Q: What does MACE-MPA-0 (machine-learned potential) give for neutral antisite Mg on the Y sublattice (MgY) in Mg3Y3Pt2Cu (P31m, #157) (27-site supercell, all Δμ = 0 relative to the elemental phases)?
A: The formation energy is 0.9 eV.

Task: estimate the DFT-PBEsol result for neutral interstitial Mg (Mg_i) in MgCd2HgTe4 (Pm, #6) (32-site supercell, all Δμ = 0 relative to the elemental phases).
Answer: formation energy -0.4 eV

Q: What does DFT-HSE06 give for neutral antisite Mo on the Ni sublattice (MoNi) (site 3 of 3) in MoNi7 (P-6m2, #187) (supercell size: 24 atoms, chemical potential limit: Mo-rich) (remark: doubtful: it includes the strain energy of another functional's geometry)?
A: The formation energy is 0.3 eV.

Q: What does DFT-PBEsol give for neutral interstitial He (He_i) in PuCl3 (P6_3/m, #176) (supercell size: 24 atoms, chemical potential limit: Pu-rich)?
A: The formation energy is 0.2 eV.

Task: estimate the SevenNet-0 (machine-learned potential) result for neutral interstitial H (H_i) in Hf2AlN MAX phase (32-site supercell, all Δμ = 0 relative to the elemental phases).
Answer: formation energy 0.0 eV

Q: What does DFT-PBEsol give for a neutral S monovacancy (VS) (site 1 of 4) in CdZn3S4 (R3m, #160) (32-site supercell, all Δμ = 0 relative to the elemental phases)?
A: The formation energy is 3.8 eV.

Q: What does DFT-r2SCAN give for neutral interstitial H (H_i) in Pd2AuIn (P4/mmm, #123) (32-site supercell, all Δμ = 0 relative to the elemental phases)?
A: The formation energy is 0.4 eV.

Q: What does DFT-r2SCAN give for a neutral P monovacancy (VP) (5-fold site) in Ca2Pt2Pd2P3 (I-4m2, #119) (36-site supercell, all Δμ = 0 relative to the elemental phases)?
A: The formation energy is 2.7 eV.

Q: What does DFT (LDA) give for neutral antisite Te on the Y sublattice (TeY) (next to 3 Ge and 3 Te) in Y8GaGe3Te4 (R-3m, #166) (32-site supercell, all Δμ = 0 relative to the elemental phases) (remark: doubtful: it includes the strain energy of another functional's geometry)?
A: The formation energy is 2.4 eV.

Task: estimate the DFT (LDA) result for a neutral Be-on-W antisite in C14 Be2W (P63/mmc) (36-atom cell, W-rich) (remark: doubtful: it includes the strain energy of another functional's geometry).
Answer: formation energy 2.9 eV

Task: estimate the PET-OMat-S (machine-learned potential) result for a neutral B vacancy in ScIr2NiB (P4/mmm) (30-atom cell, from the pure elements).
Answer: formation energy 0.3 eV

Q: What does DFT-r2SCAN give for neutral antisite Al on the Cu sublattice (AlCu) in theta-Al2Cu (supercell size: 24 atoms, chemical potential limit: Al-rich)?
A: The formation energy is 0.5 eV.